First-principles data

Within GGA-PBE, Au2In3Sb (R3m) (-2.25% biaxial strain in the (0001) plane) (remark: doubtful) is found to have a strain energy Es of 4.679 meV atom⁻¹. θ-aluminum oxide (C2/m, #12) was studied in mBJ, where its theoretical smallest valence-to-conduction band gap at the same k-point equals 6.588 eV. Experiment gives Al2O3 (α (corundum), R-3c) a band gap of 9.0 eV (approximate value). Within PET-OMAD-S (machine-learned potential), InSc5N6 (Cm, #8) is found to have a bulk modulus of 159 GPa. Within GGA-PBE, TiTaCu2 (Fm-3m) is found to have a ΔEf of 0.09 eV/atom.